Computed values

Within hybrid DFT (HSE06), a vacancy on Zn's site in wurtzite zinc oxide (q = -2) (remark: a lower structure may have been missed; this charge state may not be the stable one) is found to have a d(vac–O) for the 3 O atoms closest to the vacancy of 2.16 angstrom and a distance of the 4th nearest oxygen atom from the vacant lattice site of 2.32 angstrom.